Calculated properties

[PBEsol] AgAl (P-6m2, #187), neutral Al self-interstitial (Al_i), (0001) biaxial strain ε = +0.8%, 36-atom cell, Ag-rich limit: ΔEf = 3.48 eV